Computed values

With r2SCAN on r2SCAN+rVV10 geometries, we obtain for a freestanding HfO$_{2}$ membrane with (110) faces and 6 cation layers, derived from the polar oIII polymorph (Pca2_1) (polar axis c, bare) (remark: not checked against measurements) a surface energy σ (mean of both faces) of 1.81 J/m2, a total energy relative to the bulk m-phase (P21/c) of 747.0 meV per cation, a parent bulk phase energy with the monoclinic (P21/c) bulk set to zero of 61.7 meV per cation and an abs(E$_{vac}$(top face) − E$_{vac}$(bottom face)) of 0.00 eV.
With LDA on r2SCAN+rVV10 geometries, we obtain for an antipolar Pbca ZrO$_{2}$ (100) slab in vacuum (6 cation layers) (indexed on a 10.1 × 5.3 × 5.1 Å cell, at +3% biaxial strain, bare) (remark: not checked against measurements; it may have no barrier to the lower form; only metastable) a surface energy σ (mean of both faces, relative to the equally strained crystal) of 1.74 J/m2, a ΔE vs. unstrained bulk m-phase (P21/c) of 658.1 meV per cation and an abs(E$_{vac}$(top face) − E$_{vac}$(bottom face)) of 0.00 eV.
With r2SCAN+rVV10, we obtain for a freestanding Hf$_{0.5}$Zr$_{0.5}$O$_{2}$ membrane with (100) faces and 6 cation layers, derived from the polar oIII polymorph (Pca2_1) (polar axis c, Hf and Zr in alternate planes, with 1 × (O replaced by 2 Cl) on each face per 26 Å² cell) (remark: not checked against measurements) a surface energy σ (mean of both faces, relative to the crystal and free HCl and H2O at 0 K) of 1.20 J/m2, an excess energy over the bulk monoclinic (P21/c) polymorph and free HCl and H$_{2}$O molecules at 0 K of 358.1 meV per cation, a parent bulk phase energy with the monoclinic (P21/c) bulk set to zero of 38.7 meV per cation, an E(products) − E(reactants) per O replaced by 2 Cl when the clean slab reacts with HCl and liberates H$_{2}$O of -1.066 eV, an E$_{vac}$(P+ face) − E$_{vac}$(P− face) of -0.31 eV and an IP − IP_bare (each from the bulk valence band edge and averaged over both faces) of 1.28 eV.